First-principles data

3C-carborundum, (H_i–H_i) defect complex, charge-state-specific ground-state geometry
functional: HSE06
remark: not checked against measurements
relaxation volume of the defect with charge 0: 8.2 Å^3
lowest (most negative or least positive) strain derivative of the formation energy among defect orientations, (001) biaxial tension, q = 0: -166 meV/%
upper bound over defect orientations of the formation energy change per unit tensile biaxial strain in the (001) plane, defect charge 0: -142 meV/%
dE_f/dε for uniaxial stress ∥ [110] (ε > 0 in tension, q = 0, min. over orientations): -129 meV/%
highest slope of formation energy vs. tensile strain among defect orientations, uniaxial stress along [110], charge 0: -47 meV/%

titanium(III) nitride, (Re_Ti–Va_Ti) defect complex, at the energy minimum of the migration path
functional: PBEsol
remark: a rival form or path lies close; not checked against measurements
trace of the relaxation volume tensor: -2.4 Å^3